Simulation summary

Mg1 N4 Ti3 (#65); DFT (r2SCAN); ρ 4.87 g/cc; energy above the convex hull of competing phases -2 meV/atom; cohesive energy 6.13 eV atom⁻¹; N(E_F) 0.31 per eV per atom
FeAl3 (P42/mnm), (110) surface, no spin; DFT (r2SCAN) (remark: may be polar); surface energy σ 2.03 J m⁻²
La1 O6 Rh3 (#62); DFT (r2SCAN); bulk modulus B 198 GPa
Tl2Hg4AlBr3Cl6 (P1); HSEsol; E_f -0.95 eV atom⁻¹
SrRh2Sb2 (P4/nmm); DFT (r2SCAN) (remark: the magnetic order is undecided); total magnetic moment per atom 0.00 μB per atom
O2 Pd1 (#205), (111)-oriented surface; r²SCAN+rVV10; surface energy σ 1.59 J m⁻²
Al1 Mg1 P1 S1 (#160), (11-20)-oriented surface; DFT (r2SCAN); surface energy σ 0.83 J m⁻²
Bi1 F7 Ti1 (#4); DFT (r2SCAN); ε_elec from r2SCAN 2.83